First-principles data

According to r2SCAN ΔSCF, the nearest metal to an H on metal at an O vacancy holding one H (charge -1; with two electrons trapped on metals) in amorphous InGaZnO4 of low density (5.53 g/cm³) (remark: not checked against measurements; a learned potential made the glass; some sites may ionize in a larger cell; most sites include a lasting rearrangement of the glass; most sites are probably less stable than at charge +1) has a 1σ spread of the Zn 2p core-level binding-energy shift over 5 sites where that atom is Zn of 0.21 eV.
At the HSE06 ΔSCF on r2SCAN geometries level, the metal atom (of those within 4 Å) whose 1s level changes most at interstitial H (charge +1) in In-Zn-O in the amorphous phase (In:Zn at. ratio 1:1) (remark: not checked against measurements; a learned potential made the glass; some sites aren't minima in HSE06; some sites include a lasting rearrangement of the glass) shows a 1σ spread of the Zn 2p core-level binding-energy shift over 7 sites where that atom is Zn of 0.31 eV.
According to HSE06 ΔSCF on r2SCAN geometries, the nearest metal to an H on metal at an O vacancy holding one H (charge -1; with two electrons trapped on metals) in amorphous indium gallium zinc oxide with an atomic ratio of In:Ga:Zn = 5:1:6 (remark: not checked against measurements; a learned potential made the glass; most sites may ionize in a larger cell; some sites include a lasting rearrangement of the glass; most sites are probably less stable than at charge +1) has a 1σ spread of the Zn 2p core-level binding-energy shift over 4 sites where that atom is Zn of 0.17 eV.
At the HSE06 ΔSCF on r2SCAN geometries level, the metal atom (of those within 4 Å) whose 1s level changes most at an O vacancy (charge +2) in Ga-Zn-O in the amorphous phase (Ga:Zn at. ratio 1:5) (remark: not checked against measurements; a learned potential made the glass; some sites include a lasting rearrangement of the glass) shows a 1σ spread of the Zn 2p core-level binding-energy shift over 7 sites where that atom is Zn of 0.54 eV.
According to LAK ΔSCF on r2SCAN geometries, a random atom in amorphous indium gallium zinc oxide with an atomic ratio of In:Ga:Zn = 1:4:1 (defect-free) (remark: not checked against measurements; a learned potential made the glass) has a 1σ spread of the Zn 2p core-level binding-energy shift over 4 sites of 0.30 eV.
At the r2SCAN ΔSCF level, a metal with a share of the trapped electrons at an O vacancy holding one H (charge -1; with two electrons trapped on metals) in In-Zn-O in the amorphous phase (In:Zn at. ratio 1:5) (remark: not checked against measurements; a learned potential made the glass; most sites may ionize in a larger cell; most sites are probably less stable than at charge +1) shows a 1σ spread of the Zn 2p core-level binding-energy shift over 6 sites where that atom is Zn of 0.34 eV.
According to r2SCAN ΔSCF, a metal with a share of the trapped electrons at interstitial H (charge -1; with two electrons trapped on metals) in amorphous indium gallium zinc oxide with an atomic ratio of In:Ga:Zn = 2:1:2 (remark: not checked against measurements; a learned potential made the glass; some sites may ionize in a larger cell; most sites include a lasting rearrangement of the glass; most sites are probably less stable than at charge +1) has a 1σ spread of the Zn 2p core-level binding-energy shift over 9 sites where that atom is Zn of 0.40 eV.
According to HSE06 ΔSCF on r2SCAN geometries, a metal with a share of the trapped electrons at an O vacancy holding one H (charge -1; with two electrons trapped on metals) in amorphous indium gallium zinc oxide with an atomic ratio of In:Ga:Zn = 1:3:2 (remark: not checked against measurements; a learned potential made the glass; most sites may ionize in a larger cell; some sites include a lasting rearrangement of the glass; most sites are probably less stable than at charge +1) has a 1σ spread of the Zn 2p core-level binding-energy shift over 5 sites where that atom is Zn of 0.56 eV.
According to r2SCAN ΔSCF, a metal with a share of the trapped electrons at an O vacancy holding one H (charge -1; with two electrons trapped on metals) in amorphous In-Ga-Zn oxide (In:Ga:Zn = 4:2:3) (remark: not checked against measurements; a learned potential made the glass; most sites may ionize in a larger cell; most sites are probably less stable than at charge +1) has a 1σ spread of the Zn 2p core-level binding-energy shift over 4 sites where that atom is Zn of 0.21 eV.
At the HSE06 ΔSCF on r2SCAN geometries level, the nearest metal to an H on metal at an O vacancy holding two H (charge +2) in In-Zn-O in the amorphous phase (In:Zn at. ratio 1:3) (remark: not checked against measurements; a learned potential made the glass) shows a 1σ spread of the Zn 2p core-level binding-energy shift over 4 sites where that atom is Zn of 0.30 eV.
According to LAK ΔSCF on r2SCAN geometries, a metal with a share of the trapped electrons at interstitial H (charge -1; with two electrons trapped on metals) in amorphous In-Zn oxide (In:Zn = 1:2) (remark: not checked against measurements; a learned potential made the glass; most sites may ionize in a larger cell; most sites are probably less stable than at charge +1) has a 1σ spread of the Zn 2p core-level binding-energy shift over 4 sites where that atom is Zn of 0.28 eV.
According to LAK ΔSCF on r2SCAN geometries, the nearest metal to an H on metal at interstitial H (charge -1) in amorphous indium gallium zinc oxide with an atomic ratio of In:Ga:Zn = 2:1:3 (remark: not checked against measurements; a learned potential made the glass; some sites aren't minima in HSE06; most sites probably have a lower form) has a 1σ spread of the Zn 2p core-level binding-energy shift over 4 sites where that atom is Zn of 0.48 eV.
At the HSE06 ΔSCF on r2SCAN geometries level, the metal atom (of those within 4 Å) whose 1s level changes most at interstitial H (charge +1) in amorphous In-Ga-Zn oxide (In:Ga:Zn = 5:1:3) (remark: not checked against measurements; a learned potential made the glass; some sites aren't minima in HSE06; some sites include a lasting rearrangement of the glass) shows a 1σ spread of the Zn 2p core-level binding-energy shift over 6 sites where that atom is Zn of 0.16 eV.
According to HSE06 ΔSCF on r2SCAN geometries, the nearest metal to an H on metal at interstitial H (charge -1) in Ga-Zn-O in the amorphous phase (Ga:Zn at. ratio 1:1) (remark: not checked against measurements; a learned potential made the glass; some sites include a lasting rearrangement of the glass; most sites probably have a lower form) has a 1σ spread of the Zn 2p core-level binding-energy shift over 6 sites where that atom is Zn of 0.35 eV.
According to HSE06 ΔSCF on r2SCAN geometries, a metal with a share of the trapped electrons at interstitial H (charge -1; with two electrons trapped on metals) in amorphous indium gallium zinc oxide with an atomic ratio of In:Ga:Zn = 1:1:2 (remark: not checked against measurements; a learned potential made the glass; some sites may ionize in a larger cell; some sites include a lasting rearrangement of the glass; most sites are probably less stable than at charge +1) has a 1σ spread of the Zn 2p core-level binding-energy shift over 8 sites where that atom is Zn of 0.21 eV.
At the HSE06 ΔSCF on r2SCAN geometries level, the metal atom (of those within 4 Å) whose 1s level changes most at an O vacancy (charge +2) in amorphous indium gallium zinc oxide with an atomic ratio of In:Ga:Zn = 3:1:1 (remark: not checked against measurements; a learned potential made the glass; some sites include a lasting rearrangement of the glass) shows a 1σ spread of the Zn 2p core-level binding-energy shift over 5 sites where that atom is Zn of 0.25 eV.